{"compound": "NiCoSi (nickel cobalt silicide)", "space_group": "Pnma", "method": "PET-OMat-S (machine-learned potential)", "formation energy from the elements [eV/atom]": -0.50}
{"compound": "Co-Pt-Cu compound CoPtCu₂", "space_group": "P4mm", "method": "SCAN", "remark": "doubtful: it includes the strain energy of another functional's geometry", "formation energy from the elements [eV/atom]": -0.05}
{"compound": "Fe-Co-Ni compound Fe₂Co₃Ni₃", "space_group": "P4̄m2", "method": "DFT (PBEsol)", "remark": "doubtful: it includes the strain energy of another functional's geometry", "formation energy from the elements [eV/atom]": -0.03}
{"compound": "AlInGaSb₃ (aluminum indium gallium antimonide)", "space_group": "P4̄m2", "system": "1/1 superlattice", "method": "DFT (PBE)", "formation energy from the elements [eV/atom]": -0.14}
{"compound": "ordered NiP₀.₅As₀.₅", "space_group": "P6̄m2", "method": "DFT (PBEsol)", "formation energy from the elements [eV/atom]": -0.39}
{"compound": "TiMoC (titanium molybdenum carbide)", "space_group": "P3m1", "method": "DFT (LDA)", "formation energy from the elements [eV/atom]": -0.51}
{"compound": "Hf2GeSiO8", "space_group": "I-4", "method": "DFT (r2SCAN)", "formation energy from the elements [eV/atom]": -3.18}
{"compound": "W-Mo-Co-Ni compound WMoCo₃Ni₃", "space_group": "P3m1", "system": "2/2 superlattice", "method": "DFT (PBE)", "formation energy from the elements [eV/atom]": -0.07}